First-principles data

According to GGA-PBEsol, Y2MnPt4As3 in P-4m2, tetragonal (same cell size and shape as Y2MnNi4As3) has a D(E) averaged from about 0.2 eV below to about 0.2 eV above EF of 0.498 states/eV per atom, a near-EF spin polarization of 20.59 % and a largest on-site spin moment of 2.768 μB. At the MACE-MPA-0 (machine-learned potential) level, ilmenite-type LiNbO3 in R-3, rhombohedral shows a Hill shear modulus of 30.88 GPa, a Young's modulus (Voigt–Reuss–Hill average) of 81.44 GPa, a C11 of 170.2 GPa, a C12 of 72.05 GPa, a C13 of 20.64 GPa and a C33 of 127.9 GPa. When LiNbO3 (R3c) is measured, the shear modulus is 68 GPa and the Young's modulus is 170 GPa. According to BEEF-vdW, TiW2Al5 in P4/mmm, tetragonal (uniaxial strain ∥ [110]: +0.5%) has a D(E) averaged from about 0.2 eV below to about 0.2 eV above EF of 0.636 states/eV per atom, an energy difference ΔE with respect to the unstrained lattice of 0.292 meV/atom and a uniaxial stress (+ tensile, − compressive) of 1.200 GPa. According to GGA-PBEsol, Ba2ScNbO6 in Amm2, orthorhombic (-1.5% biaxial strain parallel to (010)) has a longest center-to-vertex distance in the Ba coordination polyhedron of 3.012 angstrom and a strain perpendicular to the (010) plane of 0.912 %.